First-principles data

CsRbPdI4 (Pmmm, orthorhombic); r2SCAN+rVV10; electron mass parallel to the b-axis 0.45 m0; electron mass parallel to the c-axis 0.56 m0; electron effective mass along the a axis 7.4 m0
Cs2KAsO4 (P21/m); r²SCAN; effective electron mass at 25° to the a direction 0.41 m0; electron mass parallel to the b-axis 0.45 m0; electron effective mass at 13° from [101] 0.46 m0
SiAs (R-3m); r2SCAN+rVV10; m_e* (∥ ab) 0.29 m0; electron mass parallel to the c-axis 0.35 m0
Be2(BO3)Cl (R-3c, rhombohedral); r²SCAN; m_e* (∥ ab) 0.52 m0; electron mass parallel to the c-axis 0.50 m0